Simulation summary

compound, case, functional, remark, core-electron binding energy shift ΔCEBE of In 3d from the In mean in the defect-free film [eV]
low-density a-InGaZnO₄ (ρ = 4.75 g/cm³), "In atom (with a share of the trapped electrons; neighbours O at 2.08, 2.17, 2.27 and 2.54 Å; nearest metal Ga at 2.61 Å; 1.46 Å from the defect) at an O vacancy (charge 0; the missing O was bonded to 2 In and 1 Ga; nearest metals In at 1.5 Å, Ga at 1.9 Å, Zn at 3.0 Å, In at 3.1 Å and Ga at 3.4 Å)", HSE06 ΔSCF on r²SCAN geometries, not checked against measurements; a learned potential made the glass; includes a lasting rearrangement of the glass, -0.32